Q: What does r2SCAN+rVV10 give for Ba5 Bi2 O2 (space group Pnma)?
A: The bulk modulus is 37 GPa.

Task: estimate the r2SCAN+rVV10 result for Hg3 Se1 Te2 (space group Imm2).
Answer: bulk modulus 46 GPa

Q: What does r2SCAN+rVV10 give for Ca1 O7 Pd3 (space group R-3)?
A: The bulk modulus is 97 GPa.

Q: What does r2SCAN give for Ru15 Si16 W1 (space group Fm-3m)?
A: The bulk modulus is 276 GPa.

Task: estimate the r2SCAN+rVV10 result for Sb1 Sc1 Zn1 Zr5 (space group C2).
Answer: bulk modulus 98 GPa

Task: estimate the r2SCAN+U result for Ba2 Co1 O6 U1 (space group Fm-3m).
Answer: bulk modulus 122 GPa

Q: What does r2SCAN+rVV10 give for Au2 C1 Hg1 O4 (space group P1)?
A: The bulk modulus is 28 GPa.

Task: estimate the r2SCAN result for Au2 Mg4 O3 (space group P-3m1).
Answer: bulk modulus 133 GPa

Q: What does r2SCAN give for N2 O3 Si3 (space group Ima2)?
A: The bulk modulus is 138 GPa.

Task: estimate the r2SCAN+rVV10 result for As1 Se2 (space group C2/m).
Answer: bulk modulus 30 GPa

Task: estimate the PBEsol result for Ni4 Sc1 Si1 (space group Cmmm).
Answer: bulk modulus 185 GPa

Task: estimate the PBEsol result for LiCu4O5 (space group I4/m).
Answer: bulk modulus 162 GPa

Q: What does r2SCAN give for LuP2O2N3 (space group P21/c)?
A: The bulk modulus is 161 GPa.

Task: estimate the r2SCAN+rVV10 result for PtIn2O4 (space group P21/c).
Answer: bulk modulus 168 GPa

Q: What does r2SCAN give for B6 Co12 Ga1 In1 Na1 Ni8 (space group F-43m)?
A: The bulk modulus is 202 GPa.

Task: estimate the r2SCAN result for Y7CdGa16 (space group P6/mmm).
Answer: bulk modulus 77 GPa

Task: estimate the r2SCAN result for Be2 Cd5 O7 (space group C2).
Answer: bulk modulus 128 GPa

Q: What does r2SCAN give for Nb1 O5 V1 (space group Pnma)?
A: The bulk modulus is 59 GPa.

Task: estimate the r2SCAN+rVV10 result for La3 O1 Sn1 (space group Pm-3m).
Answer: bulk modulus 78 GPa

Q: What does r2SCAN give for Cd2 Cl1 P1 S1 Zn1 (space group Cc)?
A: The bulk modulus is 39 GPa.

Q: What does r2SCAN give for GaSi4H3Se (space group P21/m)?
A: The bulk modulus is 17 GPa.

Task: estimate the r2SCAN result for B6 Fe7 Ni16 (space group I4/mmm).
Answer: bulk modulus 223 GPa

Task: estimate the r2SCAN result for SmTa26C27 (space group P-3m1).
Answer: bulk modulus 328 GPa

Task: estimate the r2SCAN result for C4 Cr4 La1 (space group I4/m).
Answer: bulk modulus 176 GPa